Computed values

r2SCAN+rVV10 predicts that RbKBa4O5 in P2/m has a G-modulus of 23 GPa and a modulus of elasticity of 56 GPa.

DFT (r2SCAN) predicts that MnFe3Co2Si2 in R3m has a G-modulus of 115 GPa and a modulus of elasticity of 297 GPa.

r2SCAN+rVV10 predicts that K2CuGaAs2 in Ibam has a G-modulus of 14 GPa and a modulus of elasticity of 37 GPa.

DFT (r2SCAN) gives Re2Au4Al2Si in I4/mmm a G-modulus of 53 GPa and a modulus of elasticity of 146 GPa.

r2SCAN+U predicts that chromium(III) arsenite (CrAsO3) in Pnma has a G-modulus of 99 GPa and a modulus of elasticity of 248 GPa.

r2SCAN+rVV10 gives SrN in C2/m a G-modulus of 29 GPa and a modulus of elasticity of 72 GPa.

DFT (r2SCAN) gives CaC4 in Cmcm a G-modulus of 57 GPa and a modulus of elasticity of 147 GPa.

DFT (r2SCAN) predicts that MnAl in Pmma has a G-modulus of 66 GPa and a modulus of elasticity of 158 GPa.

DFT (r2SCAN) predicts that Tl2Sc6Sb3Te6 in P-31m has a G-modulus of 20 GPa and a modulus of elasticity of 51 GPa.

DFT (PBEsol) predicts that LaNiZn in P-62m has a G-modulus of 28 GPa and a modulus of elasticity of 76 GPa.

DFT (r2SCAN) gives HfTa2O7 in Pnma a G-modulus of 82 GPa and a modulus of elasticity of 210 GPa.

r2SCAN+rVV10 predicts that Zn2AlSbTe2 in Cc has a G-modulus of 27 GPa and a modulus of elasticity of 69 GPa.

DFT (r2SCAN) gives Mg3Sc2GeS4 in C2/m a G-modulus of 54 GPa and a modulus of elasticity of 133 GPa.

DFT (PBEsol) predicts that Sc2AlC in P63/mmc has a G-modulus of 56 GPa and a modulus of elasticity of 140 GPa.

DFT (r2SCAN) gives Y2AlGe in P21/m a G-modulus of 54 GPa and a modulus of elasticity of 132 GPa.

DFT (r2SCAN) gives LiSbO3 in R-3 a G-modulus of 27 GPa and a modulus of elasticity of 73 GPa.

DFT (r2SCAN) predicts that Co3Ir in P63/mmc has a G-modulus of 87 GPa and a modulus of elasticity of 234 GPa.

r2SCAN+rVV10 predicts that Y4Mg4ON2Se5BrF in P-1 has a G-modulus of 47 GPa and a modulus of elasticity of 119 GPa.

DFT (r2SCAN) gives HfZrCN in R3m a G-modulus of 189 GPa and a modulus of elasticity of 455 GPa.

r2SCAN+U+rVV10 predicts that Pb2Mn3O8 in C2/m has a G-modulus of 39 GPa and a modulus of elasticity of 101 GPa.

DFT (r2SCAN) predicts that LiTi2O2N in P63/mmc has a G-modulus of 103 GPa and a modulus of elasticity of 254 GPa.

DFT (PBEsol) gives Pd4In3Ge in R3 a G-modulus of 46 GPa and a modulus of elasticity of 123 GPa.

DFT (r2SCAN) gives Ge3SbTe2 in P3m1 a G-modulus of 14 GPa and a modulus of elasticity of 37 GPa.

r2SCAN+rVV10 gives CaAl2As2 in P63/mmc a G-modulus of 46 GPa and a modulus of elasticity of 111 GPa.